Computed values

| Crystal | Symmetry | Method | Result |
|---|---|---|---|
| MnAl2Sb2(PO4)6 | P21/c | r²SCAN+U | m*<sub>DOS</sub> (electrons) 0.70 mₑ; effective conduction band density of states (300 K) 1.5e+19 per cm³; ΔE to next CB (same spin) 0.10 eV; separation between the spin-up and spin-down conduction band minima 0.01 eV; valence-band hole effective mass 2.9 mₑ; hole density-of-states effective mass 2.1 mₑ |
| O<sub>4</sub>SrTe | P2/c | DFT (r2SCAN) | m*<sub>DOS</sub> (electrons) 0.56 mₑ; effective conduction band density of states (300 K) 1e+19 per cm³; energy of the next conduction band above the lowest one 1.91 eV; valence-band hole effective mass 3.0 mₑ; hole density-of-states effective mass 3.7 mₑ; effective density of states in the valence band at 300 K 1.8e+20 per cm³ |
| Na<sub>3</sub>O<sub>8</sub>RuSc<sub>3</sub> | R-3m | DFT (r2SCAN) | m*<sub>DOS</sub> (electrons) 13 mₑ; effective conduction band density of states (300 K) 1.1e+21 per cm³; ΔE to next CB (same spin) 0.00 eV; valence-band hole effective mass 5.3 mₑ; hole density-of-states effective mass 5.8 mₑ; effective density of states in the valence band at 300 K 3.5e+20 per cm³ |
| Na<sub>2</sub>NpSe<sub>4</sub>Y | P2/m | r²SCAN+rVV10 | m*<sub>DOS</sub> (electrons) 0.85 mₑ; effective conduction band density of states (300 K) 2e+19 per cm³; ΔE to next CB (same spin) 0.01 eV; valence-band hole effective mass 0.76 mₑ; hole density-of-states effective mass 3.6 mₑ; effective density of states in the valence band at 300 K 1.7e+20 per cm³ |
| CuScSe<sub>3</sub>Sn | Pnma | DFT (r2SCAN) | m*<sub>DOS</sub> (electrons) 1.9 mₑ; effective conduction band density of states (300 K) 6.6e+19 per cm³; energy of the next conduction band above the lowest one 0.00 eV; valence-band hole effective mass 1.4 mₑ; hole density-of-states effective mass 2.5 mₑ; effective density of states in the valence band at 300 K 9.7e+19 per cm³ |
| Cs2TcF7 | C2/c | DFT (r2SCAN) | m*<sub>DOS</sub> (electrons) 28 mₑ; effective conduction band density of states (300 K) 3.7e+21 per cm³; ΔE to next CB (same spin) 0.05 eV; hole density-of-states effective mass 27 mₑ; effective density of states in the valence band at 300 K 3.4e+21 per cm³; energy separation to the next valence band of the same spin 0.07 eV |
| C<sub>10</sub>H<sub>12</sub>Co<sub>2</sub>N<sub>2</sub>O<sub>10</sub> | P2<sub>1</sub>/c | r²SCAN+rVV10 | m*<sub>DOS</sub> (electrons) 9.6 mₑ; effective conduction band density of states (300 K) 7.4e+20 per cm³; ΔE to next CB (same spin) 0.00 eV; hole density-of-states effective mass 18 mₑ; effective density of states in the valence band at 300 K 1.9e+21 per cm³; energy separation to the next valence band of the same spin 0.00 eV |
| N<sub>7</sub>P<sub>3</sub>Sr<sub>3</sub> | P2/c | DFT (r2SCAN) | m*<sub>DOS</sub> (electrons) 2.0 mₑ; effective conduction band density of states (300 K) 7e+19 per cm³; energy of the next conduction band above the lowest one 0.09 eV; valence-band hole effective mass 1.7 mₑ; hole density-of-states effective mass 3.8 mₑ; effective density of states in the valence band at 300 K 1.9e+20 per cm³ |
| Rb6ZnCl8 | R-3 | r²SCAN+rVV10 | m*<sub>DOS</sub> (electrons) 0.55 mₑ; effective conduction band density of states (300 K) 1e+19 per cm³; energy of the next conduction band above the lowest one 1.46 eV; valence-band hole effective mass 23 mₑ; hole density-of-states effective mass 25 mₑ; effective density of states in the valence band at 300 K 3.2e+21 per cm³ |
| BaCuLaSe<sub>2</sub>Te | Pnma | r²SCAN+rVV10 | m*<sub>DOS</sub> (electrons) 0.91 mₑ; effective conduction band density of states (300 K) 2.2e+19 per cm³; energy of the next conduction band above the lowest one 0.20 eV; valence-band hole effective mass 1.3 mₑ; hole density-of-states effective mass 1.6 mₑ; effective density of states in the valence band at 300 K 5.1e+19 per cm³ |
| C<sub>4</sub>H<sub>14</sub>CoN<sub>2</sub>O<sub>6</sub>P<sub>2</sub> | C2/c | r²SCAN+rVV10 | m*<sub>DOS</sub> (electrons) 29 mₑ; effective conduction band density of states (300 K) 3.9e+21 per cm³; ΔE to next CB (same spin) 0.01 eV; hole density-of-states effective mass 20 mₑ; effective density of states in the valence band at 300 K 2.3e+21 per cm³; energy separation to the next valence band of the same spin 0.05 eV |
| K4P2Se6·4H2O | Cmce | DFT (r2SCAN) | m*<sub>DOS</sub> (electrons) 1.1 mₑ; effective conduction band density of states (300 K) 2.8e+19 per cm³; energy of the next conduction band above the lowest one 0.26 eV; valence-band hole effective mass 3.6 mₑ; hole density-of-states effective mass 3.8 mₑ; effective density of states in the valence band at 300 K 1.9e+20 per cm³ |